RbKAgNbO$_{4}$ (space group I$\bar{4}$); hybrid DFT (HSE06) (remark: doubtful: the cell and its end members may not have kept one structure); alloy formation enthalpy from the I$\bar{4}$ parent compounds K$_{2}$AgNbO$_{4}$ and Rb$_{2}$AgNbO$_{4}$: 10.13 meV per atom